First-principles data

| formula | space group | method | average volume per atom [Å³/atom] |
|---|---|---|---|
| ordered HgS0.25Se0.5Te0.25 | C2/m, No. 12 | PET-OMAD-S (machine-learned potential) | 23.3 |
| Mg3BeO4 | P63mc, No. 186 | r2SCAN | 10.4 |